Within r2SCAN meta-GGA, Al5As5GaSb (P3m1, no. 156) (biaxially strained by -3% in the (0001) plane) is found to have a calculated smallest direct gap of 0.710 eV.